Crystal  Symmetry  Functional  Result
Ni₂Ge₃O₈  C2/m, #12  r2SCAN+U  thermal-conductivity-weighted median phonon mean free path Λ_50 at 300 K (Boltzmann transport, r2SCAN with Hubbard U) 102.5 nm; Γ_4ph/Γ_total of heat-carrying phonons at 300 K (r2SCAN+U, BTE) 2.9 %
La₃Al₅O₁₂ garnet  -  Boltzmann equation in r2SCAN  fractional contribution of intermode tunnelling to κ_ph at T = 300 K from the phonon Boltzmann equation in r2SCAN 12.80 %; max-to-min anisotropy ratio of the phonon thermal conductivity at 300 K from r²SCAN BTE calculations 1.00; smallest eigenvalue of the κ_L tensor at 300 K (r2SCAN-BTE) 7.52 W/m-K; mean relative phonon linewidth at 300 K (BTE, r2SCAN) 1.40 %; BTE-calculated mean phonon thermal conductivity κ_ph at 300 K using the r²SCAN functional 7.52 W/m-K; r²SCAN κ_l,avg at T = 300 K and grain size d = 20 nm 2.41 W/m-K